Crystal  Symmetry  System  Method  Remark  Result  experiment
AlH2F* dissociation to AlHF* + H* on the RhAl(110) surface exposing both Al and Rh  -  -  rev-vdW-DF2  this method missed its lab check  activation energy (Ea) relative to the adsorbed reactant state 0.02 eV; energy of the activated complex relative to the reactant in the gas phase -3.05 eV  -
am-InGaZnO4  -  O atom (bonded to 2 In, 1 Ga and 1 Zn; to 2 In and 1 Zn without the defect; 2.59 Å from the defect) at interstitial H (charge -1; as H on metal; nearest metals In at 1.8 Å, In at 1.9 Å, Ga at 3.1 Å, Ga at 3.2 Å and Zn at 3.4 Å)  LAK on r2SCAN geometries  such values missed their lab check; a learned potential made the glass; usually not the lowest form at this charge; includes a lasting rearrangement of the glass  ¹⁷O quadrupolar coupling constant C_Q 1.82 MHz  -
HfB2  P6/mmm  Cu migration by the interstitial mechanism  optB86b-vdW on r2SCAN geometries  not checked against measurements  migration energy in the (001) plane 2.59 eV; barrier to long-range 3D migration 2.79 eV; energy cost of the true interstitial over the most stable form, where it replaces a host atom on its site 2.22 eV; diffusion barrier between interstitial sites, excluding paths that rest on a host atom's site 0.37 eV  -
the gas-phase reaction BMe3(CO) → BMe3 + CO  -  -  ωB97M-V//PBE0-D3(BJ)  this method missed its lab check  BDE_298 3.1 kJ/mol; reaction Gibbs free energy at 298 K and 1 bar -46 kJ/mol; reaction Gibbs free energy at 500 K and 1 bar -78 kJ/mol; reaction Gibbs free energy at 700 K and 1 bar -110 kJ/mol  -
amorphous SiO2 with a surface OH density of 4.1 nm⁻²  -  band of the O-H stretch of hydrogen-bonded OH bonded to Si (the highest in wavenumber of 3 such; one mode per cell) at the reacting site before the step O-H* + O-Hf(C5H5)(NMe2)2* → (O)2Hf(C5H5)(NMe2)* + HNMe2 (earlier: HfCp(NMe2)3 binds at O-H and loses NMe2 as HNMe2), slab model with a cell area of 1.5 nm²  r2SCAN+rVV10  such values missed their lab check in r2SCAN+rVV10; one small patch, and a learned potential made the glass  harmonic frequency 3534 cm-1; harmonic frequency ω of the deuterated analog (D for H) 2574 cm-1  -
m-HfO2(001) between two Ti3AlC(001) contacts  -  O atom (bonded to 3 Hf at 1.99 to 2.12 Å; 3.0 Å from the defect's centre; 4.3 Å into the monoclinic HfO2(001) from the electrode's outer plane) at Al on Hf's site (2.8 Å into the monoclinic HfO2(001) from the electrode's outer plane) in a stack  PBEsol ΔSCF on r2SCAN geometries  atoms' shifts narrowly missed their lab check; one small model of the interface; the stack's own moments are left out  ΔBE (O 1s, same atom, with defect minus without) -0.62 eV; O 1s chemical shift due to initial-state effects, relative to the same atom in the defect-free system -0.68 eV; final-state relaxation contribution to the O 1s BE shift vs. the same atom with no defect 0.06 eV  -
TiO2 (anatase, 8 f.u.) with Ti partially replaced by 1 La and 1 Ta  -  lowest-energy configuration found, zero stress, space group P1, axes of the ideal anatase cell with a ≤ b  DFT-PBEsol  the same calculation in r2SCAN+rVV10 missed its lab check; the cell is polar, so this may be a frozen ferroelectric's response  frequency of the soft mode polarized along a 123 cm-1; frequency of the soft mode polarized along b 127 cm-1; frequency of the c-polarised soft phonon 232 cm-1; relative contribution of the soft mode to the lattice dielectric constant along a 0.21; proportion of the ionic dielectric response along b arising from the soft phonon 0.15; proportion of the ionic dielectric response along c arising from the soft phonon 0.12  -
θ-Al2O3  C2/m  vacancy of Al, charge +2, spin 3/2, on the Al site with 4 O at a mean 1.77 Å, about C1 symmetry  PBEsol on HSE06 geometries  a lower, rearranged state exists; the state is in doubt; the ground state is unsure  total spin population on the Al atoms -0.02 electrons; total spin population on the O atoms 3.02 electrons  -
pristine tungsten (110) substrate  -  C atom (in CH3; bonded to 3 H, and to 3 W of the surface) of the adsorbed product of the step SiMe3* → SiMe2* + Me* (earlier: SiMe3(NMe2) dissociates at its bond to NMe2), surface coverage 0.88 nm⁻²  r2SCAN ΔSCF on r2SCAN+rVV10 geometries  not checked against measurements; the product may have lower forms  C 1s binding energy plus the adsorbate-free surface's work function, minus the 1s binding energy of C bonded to 3 H and one Si in gas-phase Me3SiNMe2 -0.25 eV; C 1s core-electron binding-energy shift excluding final-state screening, relative to C coordinated by 3 H and Si in gas-phase SiMe₃(NMe₂), once the work function of the surface without adsorbates is added 2.95 eV; C 1s final-state shift relative to C bonded to 3 H and Si in gas-phase DMATMS (vacuum-referenced by adding the adsorbate-free surface's work function) -3.20 eV  -
4H-SiC  P63mc  B on C's site, 4H polytype, charge +1, spin 1, on the quasi-cubic site of C, about Cs symmetry, nucleus: Si with 3 C at 1.88 to 1.89 Å and 1 B at 1.93 Å, 1.93 Å from the atom with the most spin  DD-PBE0 on HSE06 geometries  the ground state is unsure; the isotropic part lacks core polarization  Fermi-contact hyperfine coupling a for silicon-29 15.8 MHz; b(²⁹Si) (A∥ = a + 2b) 0.33 MHz  -
Ru at the Σ5 (210)[001] symmetric tilt grain boundary in fcc Rh  -  substituting for Rh, 3.1 solute atoms per nm²  DFT (r2SCAN)  -  shortest ruthenium-rhodium distance 2.34 angstrom; Bader-analysis charge state of the ruthenium solute (negative = electrons gained) 0.24 e; segregation-induced normal expansion of the grain boundary, relative to the undecorated boundary -0.03 angstrom  -
the gas-phase dissociation HfCl3(SMe)⁻ → HfCl2(SMe) + Cl⁻  -  -  ωB97M-V//ωB97X-D3(BJ)  not checked against measurements  energy change on dissociation at 0 K 2.79 eV  -
wurtzite AlN doped with 25% Sc on the cation sites  -  (0001) film, biaxial strain ε = +3%, one quasi-random cation arrangement in an Al36Sc12N48 cell  DFT-PBEsol  not checked against measurements  longitudinal bulk acoustic wave velocity along the c axis, open circuit 8.44 km s⁻¹  -
gaseous InCpMe⁻  -  rearranged, anion of: (cyclopentadienyl)(methyl)indium  ωB97M-V//ωB97X-D3(BJ)  -  lowest-energy spin multiplicity 1  -
the gas-phase ligand exchange GeH4 + Al(CH3)3 → GeH3CH3 + AlH(CH3)2  -  -  transition-state theory with Eckart tunneling on PBE0-D3(BJ)//ωB97X-D3(BJ)  not checked against measurements  decadic logarithm of the reaction rate constant in cm³ per molecule per second at 100 °C in the high-pressure limit -28.2; decadic logarithm of the reaction rate constant in cm³ per molecule per second at 200 °C in the high-pressure limit -25.0; decadic logarithm of the reaction rate constant in cm³ per molecule per second at 300 °C in the high-pressure limit -22.9; decadic logarithm of the reaction rate constant in cm³ per molecule per second at 400 °C in the high-pressure limit -21.4  -
ZrCl4/chlorinated rutile-TiO2(110) (Cl_t 2.6 nm⁻², Cl_br 2.6 nm⁻²)  -  non-dissociative adsorption, θ = 0.87 nm⁻²  RPBE-D3//r2SCAN+rVV10  not checked against measurements; depends on the slab's thickness  adsorbate binding energy Eb (more negative = stronger binding) -0.70 eV  -
elementary step CH3N(C)CH2CN(CH)CH3* + * → CH3N(C)CH2CNCH3* + CH* on Ni(111)  -  -  harmonic transition-state theory on RPBE//rev-vdW-DF2  -  log10 of the forward rate constant in s⁻¹ at 200 °C 7.8; log10 of the forward rate constant in s⁻¹ at 300 °C 8.6; log10 of the forward rate constant in s⁻¹ at 400 °C 9.2; log10 of the backward rate constant in site⁻¹ s⁻¹ at 300 °C and unit coverages 0.3  -
F on O's site in amorphous In-Zn oxide (In:Zn = 1:3)  -  at an O site originally bonded to Zn at 1.93 Å, Zn at 2.02 Å, Zn at 2.03 Å, In at 2.11 Å, Fermi level at the conduction band minimum, against ½F2 and ½O2  hybrid DFT (HSE06)  a learned potential made the glass; not checked against measurements; one site in one model  energy required to form the defect in charge state +1 -0.72 eV  -
adlayer of atomic C on Ni-terminated δ-Ni2Si(100) (axes b < a < c)  -  periodic surface cell of 1.05 square nanometres  rev-vdW-DF2  not checked against measurements; the surface itself rearranges; may be far too high, as forms that rebuild the surface were set aside  mean formation energy per adsorbate at 7.6 per nm², against CH4(g) and H2(g) 2.76 eV  -
dissociation of adsorbed SiH2Br into adsorbed SiH2 and Br on Si/Ti-terminated C54 TiSi2(131) (a < b < c setting)  -  -  harmonic transition-state theory on rev-vdW-DF2  this method missed its lab check on barriers  log10 of the forward rate constant in s⁻¹ at 200 °C 12.5; log10 of the forward rate constant in s⁻¹ at 300 °C 12.5; log10 of the forward rate constant in s⁻¹ at 400 °C 12.5; log10 of the backward rate constant in site⁻¹ s⁻¹ at 300 °C and unit coverages 4.9  -
Si3N4 (amorphous, surface F: 4.3 nm⁻², surface NH: 4.3 nm⁻²)  -  etch step (*N)SiF3 + COF2(g) → *N(COF) + SiF4(g) (COF2 breaking the last Si-N back bond; once the site has reacted with 2 HF), surface Si with pre-reaction bonds to F of 1.57, 1.58 and 1.58 Å and to N of 1.67 Å, of which the 1.67 Å one breaks, lateral cell area 1.16 nm²  r2SCAN+rVV10  one patch of a glass that a learned potential made; one site of one small amorphous model; the surface is metastable, as it has a lower form  zero-point vibrational energy (ZPVE) correction to the barrier height from the adsorbed state -0.02 eV; transition-state ZPVE relative to that of the separated reactants -0.01 eV; zero-point vibrational energy (ZPVE) correction to the pre-reaction adsorption energy 0.02 eV  -
GaN(10-10) passivated with a single OH on every outermost Ga and a single H on every outermost N  -  etch step *Ga + *OH + HF(g) + H2O(g) → *Ga-F + H2O(g) + H2O(g) (HF turning OH into H2O, with H2O as the proton's relay), lateral cell size: 0.99 nm²  r2SCAN+rVV10  -  calculated initial thin-slab band gap including surface states 2.88 eV; calculated band gap of the thin slab at the transition state, including surface states 2.88 eV; calculated thin-slab E_gap incl. surface states after reaction and desorption of any volatile product 2.88 eV  -
the gas-phase dissociative electron attachment e⁻ + PCl2(NEt2) → PCl(NEt2) + Cl⁻  -  -  PBE0-D3(BJ)//ωB97X-D3(BJ)  not checked against measurements  Eth (thermochemical, 0 K) -0.04 eV  -
cation-anion co-doped bulk Al0.75Sc0.25N in the graphite-like hexagonal phase (sheets held planar, Mg replacing 4.17% of cations and O replacing 4.17% of anions)  -  fully relaxed Al34Sc12Mg2N46O2 supercell, one special quasi-random structure  r2SCAN+rVV10  not checked against measurements  energy relative to the wurtzite phase 108.7 meV per formula unit  -
dissociation step *AlH(CH3) → *AlH + *CH3 on the (111) facet of Al3Sc terminated by both Al and Sc  -  -  r2SCAN+rVV10//rev-vdW-DF2  this method puts whole depositions too far uphill  surface reaction energy ΔE, each adsorbate in its own cell 0.40 eV  -
SrAl2Ge2  P-3m1  DFT-r2SCAN optimised crystal structure  r2SCAN + Boltzmann transport with a constant mean free path  this method missed its lab check; its Fermi surface is small, so slight doping could change this greatly; it has a gap, or nearly one, in some functional, so may be no metal; the mean Hall coefficient's sign depends on the scattering that is assumed; the bands' parts of the mean Hall coefficient nearly cancel, so unequal scattering could change even its sign; so anisotropic that a polycrystal's value can lie far from the mean  low-field Hall coefficient R0 for H ∥ a at T = 295 K -71.1 ×10⁻¹⁰ m³/C; ordinary weak-field Hall coefficient at 295 K with the field along the c axis (negative for electron-like carriers) -49.7 ×10⁻¹⁰ m³/C; directionally averaged low-field Hall coefficient R0 at T = 295 K -64.0 ×10⁻¹⁰ m³/C  -
TiF4 + Al(CH3)2Cl → TiClF3 + Al(CH3)2F (gas-phase ligand exchange)  -  -  collision-limit rate theory on PW6B95-D3(BJ)//ωB97X-D3(BJ)  not checked against measurements; no saddle was found, and the real rate may be far lower  log10 k∞ at 100 °C (upper limit, k∞ in cm³ molecule⁻¹ s⁻¹) -9.7; log10 k∞ at 200 °C (upper limit, k∞ in cm³ molecule⁻¹ s⁻¹) -9.6; log10 k∞ at 300 °C (upper limit, k∞ in cm³ molecule⁻¹ s⁻¹) -9.5; log10 k∞ at 400 °C (upper limit, k∞ in cm³ molecule⁻¹ s⁻¹) -9.5  -
the gas-phase dissociative ionization e⁻ + SbOCl2 → SbCl2⁺ + O + 2 e⁻  -  -  ωB97M-V//ωB97X-D3(BJ)  not checked against measurements  Eth (thermochemical, 0 K) 11.27 eV  -
nickel monosilicide (NiSi)  Pnma  (011) face, outer planes as cut: Si2/Ni2/Ni2/Si2 at depths of 0.0/0.8/1.1/1.9 Å, axes: 5.2 × 3.4 × 5.6 Å  optB88-vdW//rev-vdW-DF2  not checked against measurements  work function φ 4.9 eV  NiSi (Pnma): work function 4.7 eV
the reaction CH4* → CH3* + H* on Al-terminated RuAl(100) precovered with 7.4 CH3 per nm²  -  1.07 nm² cell  RPBE//rev-vdW-DF2  the layer rearranges into a higher form than its reference, and a lower one may exist  activation energy (Ea) relative to the adsorbed reactant state 2.52 eV; activation energy of the reverse reaction from the separately adsorbed products 1.07 eV; energy of the activated complex relative to the reactant in the gas phase 2.56 eV; TS energy shift, covered minus clean surface, gas-referenced 0.78 eV  -
isolated Al⁰–Co⁰ atom pair  -  ΔE = E_pair − ΣE_atom, lowest electronic state identified  scalar-relativistic ωB97M-V  not checked against measurements  interaction energy at a separation of 0.45 Å 951.4 eV; interaction energy at a separation of 0.5 Å 700.9 eV; interaction energy at a separation of 0.6 Å 404.7 eV; interaction energy at a separation of 0.7 Å 246.5 eV; interaction energy at a separation of 0.8 Å 148.7 eV; interaction energy at a separation of 0.9 Å 88.82 eV  -
3R-molybdenum disulphide  R3m  Co_i defect  hybrid DFT (HSE06)  a lower state may be missing; a charge may not be stable; this method missed its lab check  highest stable charge state 2 e  -